DFT results

YbPtZn [No. 62] by r²SCAN → spectral extent of optical hyperbolicity 0.00 eV, average interband ε₂ between 800 and 2500 nm 47